DFT results

[r2SCAN+rVV10] pristine InP (110) facet, Cl atom (bonded to In of the surface) of the adsorbed product of the step MoO2Cl2 → MoO2Cl* + Cl*, coverage 0.68 per nm² (remark: the product may have lower forms): r(Cl_ads–In_surf) = 2.38 Å, height relative to the topmost heavy atom of the surface before adsorption = 1.7 Å